Computed values

| Crystal | Case | Functional | Remark | Result |
|---|---|---|---|---|
| ZrCp2Cl2 adsorbed on bare Cu(111) | coverage 1.14 per nm², intact | r2SCAN+rVV10 | - | deformation energy of the surface 0.08 eV; deformation energy of the adsorbate 0.95 eV; interaction energy of the deformed adsorbate and surface -2.17 eV; nonlocal dispersion term of the adsorption energy -0.96 eV |
| gaseous As(OH)3 | name: trihydroxyarsine | B2GP-PLYP-D3(BJ)//ωB97X-D3(BJ) | not checked against measurements | vertical ionization energy 10.73 eV; adiabatic ionization energy 9.76 eV; adiabatic electron affinity (the anion is in loosely held pieces) 0.40 eV; anion vertical detachment energy (the anion is in loosely held pieces) 1.44 eV |